DFT results

Hf0.5Zr0.5O2 in the tetragonal P42/nmc phase with 3.12% silicon substitution on the cation sublattice, zero stress, one Zr16Hf15SiO64 special quasirandom structure (SQS) | HSE06 (remark: not checked against measurements; the tetragonal cell is distorted, and is tetragonal only on average) | shortest edge of the pseudocubic cell 5.064 Å | middle edge of the pseudocubic cell 5.082 Å | longest edge of the pseudocubic cell 5.219 Å
polar orthorhombic (Pca21) Hf0.5Zr0.5O2 with Gd on 6.25% of the cation sites and compensating vacancies on 1.56% of the O sites, polar-phase (001) in-plane lattice, ε_∥ = -3%, this phase in its lowest-energy epitaxial orientation, single quasirandom Hf15Zr15Gd2O63 supercell | r²SCAN+rVV10 (remark: not checked against measurements) | shortest edge of the pseudocubic cell 4.906 Å | middle edge of the pseudocubic cell 5.111 Å | longest edge of the pseudocubic cell 5.329 Å
antipolar orthorhombic Pbca Hf0.5Zr0.5O2 with a scandium cation fraction of 6.25% and a compensating oxygen-vacancy concentration of 1.56% of O sites, polar-phase (111) in-plane lattice, ε_∥ = -2%, this phase in its lowest-energy epitaxial orientation, single quasirandom Hf15Zr15Sc2O63 supercell | r²SCAN (remark: not checked against measurements) | shortest edge of the pseudocubic cell 5.001 Å | middle edge of the pseudocubic cell 5.053 Å | longest edge of the pseudocubic cell 5.204 Å
ZrO2 in the tetragonal P42/nmc phase with 12.5% titanium substitution on the cation sublattice, polar-phase (001) in-plane lattice, ε_∥ = +2%, this phase in its lowest-energy epitaxial orientation, single quasirandom Zr28Ti4O64 supercell | r²SCAN+rVV10 (remark: not checked against measurements; the tetragonal cell is distorted, and is tetragonal only on average) | shortest edge of the pseudocubic cell 5.026 Å | middle edge of the pseudocubic cell 5.117 Å | longest edge of the pseudocubic cell 5.365 Å
tetragonal (P42/nmc) ZrO2 co-doped with 3.12 at.% Ca and 3.12 at.% Mo (cation basis), zero stress, one Zr30CaMoO64 special quasirandom structure (SQS) | PBEsol (remark: not checked against measurements) | shortest edge of the pseudocubic cell 5.077 Å | middle edge of the pseudocubic cell 5.087 Å | longest edge of the pseudocubic cell 5.178 Å
antipolar orthorhombic (Pbca) ZrO2 with Y on 6.25% of the cation sites and Nb on 6.25% of the cation sites, clamped to the polar phase's (001) plane at 0% biaxial strain, in its own lowest orientation, one quasi-random Zr28Y2Nb2O64 cell | PBEsol (remark: not checked against measurements) | shortest edge of the pseudocubic cell 5.032 Å | middle edge of the pseudocubic cell 5.059 Å | longest edge of the pseudocubic cell 5.262 Å
non-polar orthorhombic HfO2 (space group Pbcn), on a (001) polar-phase template at -2% epitaxial strain, each phase in its own minimum-energy orientation | r²SCAN (remark: not checked against measurements) | shortest edge of the pseudocubic cell 4.929 Å | middle edge of the pseudocubic cell 5.142 Å | longest edge of the pseudocubic cell 5.750 Å
HfO2 in the tetragonal P42/nmc phase with 9.38% silicon substitution on the cation sublattice, zero stress, one Hf29Si3O64 special quasirandom structure (SQS) | PBEsol (remark: not checked against measurements; the tetragonal cell is distorted, and is tetragonal only on average) | shortest edge of the pseudocubic cell 5.009 Å | middle edge of the pseudocubic cell 5.018 Å | longest edge of the pseudocubic cell 5.210 Å
antipolar o-ZrO2 (Pbca) with 3.12% of cation sites occupied by Lu and 3.12% by Ta, zero stress, one Zr30LuTaO64 special quasirandom structure (SQS) | LDA (remark: not checked against measurements) | shortest edge of the pseudocubic cell 4.986 Å | middle edge of the pseudocubic cell 5.031 Å | longest edge of the pseudocubic cell 5.210 Å
Hf0.5Zr0.5O2 in the tetragonal P42/nmc phase with 6.25% cerium substitution on the cation sublattice, zero stress, one Hf15Zr15Ce2O64 special quasirandom structure (SQS) | HSE06 (remark: not checked against measurements) | shortest edge of the pseudocubic cell 5.087 Å | middle edge of the pseudocubic cell 5.090 Å | longest edge of the pseudocubic cell 5.212 Å
monoclinic (P21/c) Hf0.5Zr0.5O2 with Fe on 6.25% of the cation sites and compensating vacancies on 1.56% of the O sites, stress-free, one quasi-random Hf15Zr15Fe2O63 cell | r²SCAN+rVV10 (remark: not checked against measurements) | shortest edge of the pseudocubic cell 5.111 Å | middle edge of the pseudocubic cell 5.181 Å | longest edge of the pseudocubic cell 5.277 Å
tetragonal (P42/nmc) Hf0.5Zr0.5O2 with Pb on 9.38% of the cation sites and compensating vacancies on 4.69% of the O sites, stress-free, one quasi-random Zr15Hf14Pb3O61 cell | r²SCAN+rVV10 (remark: not checked against measurements; the tetragonal cell is distorted, and is tetragonal only on average) | shortest edge of the pseudocubic cell 5.104 Å | middle edge of the pseudocubic cell 5.145 Å | longest edge of the pseudocubic cell 5.206 Å
nonpolar orthorhombic Pbcn polymorph of HfO2 at cation fractions of 6.25% Lu and 6.25% Nb, zero stress, one Hf28Lu2Nb2O64 special quasirandom structure (SQS) | LDA (remark: not checked against measurements) | shortest edge of the pseudocubic cell 4.887 Å | middle edge of the pseudocubic cell 5.148 Å | longest edge of the pseudocubic cell 5.648 Å
tetragonal (P42/nmc) Hf0.5Zr0.5O2 with Cr on 6.25% of the cation sites and compensating vacancies on 1.56% of the O sites, stress-free, one quasi-random Hf15Zr15Cr2O63 cell | r²SCAN (remark: not checked against measurements; the tetragonal cell is distorted, and is tetragonal only on average) | shortest edge of the pseudocubic cell 5.075 Å | middle edge of the pseudocubic cell 5.094 Å | longest edge of the pseudocubic cell 5.218 Å
antipolar o-ZrO2 (Pbca) with 12.5% of cation sites occupied by Ga and 12.5% by Ta, zero stress, one Zr24Ga4Ta4O64 special quasirandom structure (SQS) | LDA (remark: not checked against measurements) | shortest edge of the pseudocubic cell 4.935 Å | middle edge of the pseudocubic cell 4.988 Å | longest edge of the pseudocubic cell 5.154 Å
monoclinic P21/c HfO2 with 3.12% cation-site Mg doping and 1.56% of O sites vacant for charge compensation, polar-phase (111) in-plane lattice, ε_∥ = +1%, this phase in its lowest-energy epitaxial orientation, single quasirandom Hf31MgO63 supercell | r²SCAN+rVV10 (remark: not checked against measurements) | shortest edge of the pseudocubic cell 4.917 Å | middle edge of the pseudocubic cell 5.064 Å | longest edge of the pseudocubic cell 5.274 Å
tetragonal (P42/nmc) HfO2 with Ce on 6.25% of the cation sites, clamped to the polar phase's (001) plane at -2% biaxial strain, in its own lowest orientation, one quasi-random Hf30Ce2O64 cell | PBEsol (remark: not checked against measurements) | shortest edge of the pseudocubic cell 4.944 Å | middle edge of the pseudocubic cell 5.142 Å | longest edge of the pseudocubic cell 5.199 Å
P21/c monoclinic phase of Hf0.5Zr0.5O2 with Ge dopants occupying 25% of cation sites, zero stress, one Hf12Zr12Ge8O64 special quasirandom structure (SQS) | LDA (remark: not checked against measurements; the monoclinic phase is strongly distorted) | shortest edge of the pseudocubic cell 4.978 Å | middle edge of the pseudocubic cell 4.984 Å | longest edge of the pseudocubic cell 5.291 Å
P42/nmc tetragonal HfO2:(Ta,N), Ta on 3.12% of cation sites, N on 1.56% of anion sites, zero stress, one Hf31TaO63N special quasirandom structure (SQS) | r²SCAN (remark: not checked against measurements; the tetragonal cell is distorted, and is tetragonal only on average) | shortest edge of the pseudocubic cell 5.063 Å | middle edge of the pseudocubic cell 5.092 Å | longest edge of the pseudocubic cell 5.210 Å
tetragonal (P42/nmc) ZrO2 with Ti on 6.25% of the cation sites, clamped to the polar phase's (111) plane at +2% biaxial strain, in its own lowest orientation, one quasi-random Zr30Ti2O64 cell | r²SCAN+rVV10 (remark: not checked against measurements) | shortest edge of the pseudocubic cell 5.083 Å | middle edge of the pseudocubic cell 5.103 Å | longest edge of the pseudocubic cell 5.253 Å
antipolar orthorhombic Pbca ZrO2 with a strontium cation fraction of 3.12% and a compensating oxygen-vacancy concentration of 1.56% of O sites, polar-phase (001) in-plane lattice, ε_∥ = +1%, this phase in its lowest-energy epitaxial orientation, single quasirandom Zr31SrO63 supercell | PBEsol (remark: not checked against measurements) | shortest edge of the pseudocubic cell 4.998 Å | middle edge of the pseudocubic cell 5.106 Å | longest edge of the pseudocubic cell 5.319 Å
Hf0.5Zr0.5O2 in the tetragonal P42/nmc structure with Al replacing 6.25% of the cations, charge-balanced by vacancies on 1.56% of the O sites, polar-phase (111) in-plane lattice, ε_∥ = 0%, this phase in its lowest-energy epitaxial orientation, single quasirandom Hf15Zr15Al2O63 supercell | r²SCAN (remark: not checked against measurements; the tetragonal cell is distorted, and is tetragonal only on average) | shortest edge of the pseudocubic cell 5.084 Å | middle edge of the pseudocubic cell 5.093 Å | longest edge of the pseudocubic cell 5.234 Å
monoclinic P21/c Hf0.5Zr0.5O2 with 9.38% cation-site Sr doping and 4.69% of O sites vacant for charge compensation, zero stress, one Zr15Hf14Sr3O61 special quasirandom structure (SQS) | HSE06 (remark: not checked against measurements) | shortest edge of the pseudocubic cell 5.178 Å | middle edge of the pseudocubic cell 5.208 Å | longest edge of the pseudocubic cell 5.333 Å
Hf0.5Zr0.5O2 in the tetragonal P42/nmc phase with 6.25% silicon substitution on the cation sublattice, polar-phase (111) in-plane lattice, ε_∥ = +3%, this phase in its lowest-energy epitaxial orientation, single quasirandom Hf15Zr15Si2O64 supercell | PBEsol (remark: not checked against measurements; the tetragonal cell is distorted, and is tetragonal only on average) | shortest edge of the pseudocubic cell 5.062 Å | middle edge of the pseudocubic cell 5.154 Å | longest edge of the pseudocubic cell 5.220 Å